DFT results

| crystal | symmetry | case | expt. | theory | remark | result |
|---|---|---|---|---|---|---|
| trigonal Hg3S2Se | P3m1 | - | - | SevenNet-l3i5 (machine-learned potential) | - | lowest optical phonon frequency at Γ (imaginary shown as negative) 15.88 cm-1 |
| HfNb3 | P4/mmm | - | - | PET-OMat-S (machine-learned potential) | - | lowest optical phonon frequency at Γ (imaginary shown as negative) 86.28 cm-1 |
| hexagonal AlAs | P63mc | on the lattice of AlP | unstrained AlAs (zincblende, F-43m): electronic permittivity = 8.16 | DFT (PBEsol) | - | lowest optical phonon frequency at Γ (imaginary shown as negative) 45.06 cm-1; direction-averaged optical dielectric constant 9.184 |
| cubic TaMo | Pm-3m | +1.8% shear strain between [001] and [110] | - | EAM (force field) | - | lowest optical phonon frequency at Γ (imaginary shown as negative) 167.3 cm-1 |
| hexagonal In2SeS | P63mc | - | - | PBE+D3(BJ) | - | lowest optical phonon frequency at Γ (imaginary shown as negative) 19.77 cm-1 |
| RbFePBr | Cc | - | - | DFT (PBE) | doubtful | lowest optical phonon frequency at Γ (imaginary shown as negative) 41.81 cm-1 |
| Si2CGe | P3m1 | -1.2% uniaxial strain along [0001] | - | DFT (r2SCAN) | - | lowest optical phonon frequency at Γ (imaginary shown as negative) 111.8 cm-1 |
| monoclinic Zr2V2WMo | C2/m | - | - | DFT (PBE) | - | lowest optical phonon frequency at Γ (imaginary shown as negative) 143.8 cm-1 |
| EuGe2-type CaSi2 | P-3m1 | - | - | DFT (r2SCAN) | doubtful: differences from other cells or methods may come from unequal k-meshes, smearings or other settings | lowest optical phonon frequency at Γ (imaginary shown as negative) 180.3 cm-1 |
| gray antimony (Sb) | - | +2.4% biaxial strain in the (0001) plane | - | PET-OMat-S (machine-learned potential) | - | lowest optical phonon frequency at Γ (imaginary shown as negative) 106.6 cm-1 |
| Nb2VRe | P2/m | +1% uniaxial strain along [010] | - | PET-OMat-S (machine-learned potential) | - | lowest optical phonon frequency at Γ (imaginary shown as negative) 142.8 cm-1 |
| monoclinic AlTaO4 | Pc | - | - | DFT (LDA) | - | lowest optical phonon frequency at Γ (imaginary shown as negative) 142.8 cm-1 |